DFT results

With DD-PBE0 on HSE06 geometries, we obtain for Sc on Hf's site next to Si on Hf's site in monoclinic HfO2 in P21/c (charge 0, spin 1/2, about C1 symmetry, nucleus: Sc with 6 O at 2.05 to 2.27 Å, part of the defect, 3.04 Å from the atom with the most spin) (remark: a lower, rearranged state exists) a net spin on the atom (in its Voronoi cell) of 0.002 electrons.